Simulation summary

* Zr4GaC2Sb [P-6m2]: DFT (r2SCAN) Bader partial charge averaged over Zr sites 1.64 e, Bader partial charge averaged over Ga sites -1.11 e, Bader partial charge averaged over C sites -2.21 e, Bader partial charge averaged over Sb sites -1.04 e